Simulation summary

hydroxylated (-111) surface of monoclinic HfO2 with 2.3 terminal and 2.3 bridging OH groups per nm², Cl atom (bonded to W; accepting an H bond from O; one of 2 alike) of intact adsorbed WCl6, surface concentration Γ = 0.76 nm⁻²; r2SCAN ΔSCF on r2SCAN+rVV10 geometries (remark: not checked against measurements; at best metastable, as a reacted form is lower; a bond of the surface opens; less sure, as electrons probably drifted into a level that the hole pulls down); E_B(Cl 2p3/2) − E_B(Cl 2p3/2, Cl bonded to W in WCl6 gas): -1.55 eV; final-state component ΔE_final of the Cl 2p3/2 shift from Cl bonded to W in WCl6 gas: -0.96 eV